Computed values

At the scalar-relativistic PBE0 level, the germanium–iodine neutral-atom pair in isolation (lowest electronic state found, head-on collision, by centre-of-mass energy) (remark: not checked against measurements) shows a classical turning point at 1 eV of 1.931 Å, a classical turning point at 3 eV of 1.850 Å, a classical turning point at 10 eV of 1.677 Å, a classical turning point at 30 eV of 1.445 Å, a classical turning point at 100 eV of 1.151 Å and a classical turning point at 300 eV of 0.904 Å.